Computed values

RuPdP (F-43m) | SevenNet-l3i5 (machine-learned potential) | K0 242 GPa
Lu2ScInO (#123) | MACE-MPA-0 (machine-learned potential) | K0 84 GPa
CsK2Rb2F5 (#12) | PET-MAD-S 1.6+D3(BJ) (machine-learned potential) | K0 33 GPa
In4PBiSb2 (#38) | GGA-PBEsol | K0 44 GPa